Simulation summary

(0001)-oriented Co19Ir5 surface (#166), slab: large by DFT (r2SCAN) => E_ads(H) from r2SCAN -0.30 eV, E_ads(S) from r2SCAN -1.24 eV, r²SCAN adsorption energy difference ΔE_H* − ΔE_S* 0.95 eV
(110)-oriented MgMoB4 surface (#63) by DFT (r2SCAN) => E_ads(H) from r2SCAN -1.02 eV, E_ads(N) from r2SCAN -0.76 eV, r²SCAN adsorption energy difference ΔE_H* − ΔE_N* -0.25 eV
(001)-oriented TiSiSe surface (#129), slab: large by DFT (r2SCAN) => E_ads(H) from r2SCAN 0.81 eV
(210)-oriented Y4Te5 surface (#87), slab: large by DFT (r2SCAN) => E_ads(H) from r2SCAN -1.37 eV, E_ads(N) from r2SCAN -2.11 eV, r²SCAN adsorption energy difference ΔE_H* − ΔE_N* 0.74 eV